With DFT (r2SCAN), we obtain for hexagonal CaZn5(10-11) surface (space group P6/mmm) (terminated by a half layer of Zn, with Zn and Zn beneath and, on the other side, terminated by a half layer of Zn, with CaZn2 beneath) an avg. surface energy γs of 1.14 J/m² and an azimuthally averaged mean surface stress (tensile > 0) of 1.0 N/m.